In-Ga-Zn oxide (amorphous, 4:2:3 metal atomic ratio), O atom (neighbours Ga at 1.86 Å (which has 3 O), Zn at 2.04 Å (4 O), In at 2.21 Å (5 O), In at 2.29 Å (6 O); 3.42 Å from the defect) at an O vacancy holding one H (charge 0; as H on metal; the missing O was bonded to 1 In, 1 Ga and 2 Zn; nearest metals Zn at 1.8 Å, Ga at 1.9 Å, Zn at 2.1 Å, In at 2.6 Å and Zn at 3.3 Å) / HSE06 on r²SCAN geometries (remark: not checked against measurements; a learned potential made the glass; it may ionize in a larger cell; this form is never the stable one in HSE06) / isotropic ¹⁷O hyperfine coupling -103 MHz / principal ¹⁷O hyperfine value (smallest in size) -94.0 MHz / principal ¹⁷O hyperfine value (middle in size) -95.0 MHz / principal ¹⁷O hyperfine value (largest in size) -120 MHz